According to GFN1-xTB (tight binding), wurtzite AlAs (P6₃mc) (+1% biaxial strain in the (0001) plane) has a strain energy Es of 1.853 meV per atom and an average in-plane stress (tensile positive) of 1.338 GPa.
According to rigid-ion Morse (force field), Zn₃Mg₂O₅ (Imm2) (+0.5% biaxial strain in the (010) plane) has a strain energy Es of 0.385 meV per atom and an average in-plane stress (tensile positive) of 1.046 GPa.
According to SevenNet-0 (machine-learned potential), FeCo4Ni (P3m1) (+0.5% biaxial strain in the (0001) plane) has a strain energy Es of 0.422 meV per atom and an average in-plane stress (tensile positive) of 1.237 GPa.
According to PET-OMat-S (machine-learned potential), Mn2STe (Pm) (+0.75% uniaxial strain along [100]) (remark: doubtful: it relaxed to a cell whose proportions differ from the given one's by over 8%) has a strain energy Es of 0.073 meV per atom and a σ_uniaxial (tensile > 0) of 0.174 GPa.
At the GGA-PBEsol level, AlIn2Ga3As6 (P31m) (+3% shear strain between [11-20] and [0001]) shows a strain energy Es of 1.887 meV per atom and a stress in shear of 0.822 GPa.
At the GGA-PBEsol level, monoclinic InGaO3 (C2/m) (+3% biaxial strain in the (010) plane) shows a strain energy Es of 16.57 meV per atom and an average in-plane stress (tensile positive) of 7.270 GPa.
At the PBE+D3(BJ) level, Bi₄S₃Te₃ (R3m) (+3% biaxial strain in the (001) plane) shows a strain energy Es of 12.41 meV per atom and an average in-plane stress (tensile positive) of 2.208 GPa.
At the GGA-PBEsol level, SnGeSi4N8 (Pm) (-1.5% uniaxial strain along [001]) shows a strain energy Es of 1.803 meV per atom and a σ_uniaxial (tensile > 0) of -3.044 GPa.
At the PET-OMAD-S (machine-learned potential) level, TiSiC2 (P3m1) (+2.4% biaxial strain in the (0001) plane) shows a strain energy Es of 11.10 meV per atom and an average in-plane stress (tensile positive) of 5.944 GPa.
At the MACE-MPA-0 (machine-learned potential) level, β-Ga2O3 (C2/m) (-1.5% biaxial strain in the (010) plane) shows a strain energy Es of 4.781 meV per atom and an average in-plane stress (tensile positive) of -4.771 GPa.
At the MACE-MPA-0 (machine-learned potential) level, Ta4C3N (Fmm2) (+1.12% shear strain between [100] and [010]) shows a strain energy Es of 0.180 meV per atom and a stress in shear of 0.449 GPa.
According to PET-MAD-S 1.6 (machine-learned potential), Al₁₀MoW (P312) (-1% uniaxial strain along [1-100]) has a strain energy Es of 0.976 meV per atom and a σ_uniaxial (tensile > 0) of -2.159 GPa.